DFT results

crystal & space group & method & remark & E_mix (ref. ZnCl2 and MgCl2, both Pna21) [meV per atom] \\
\hline
ordered Mg0.75Zn0.25Cl2 & P1, No. 1 & LAK & doubtful: it includes the strain energy of another functional's geometry & 0.571 \\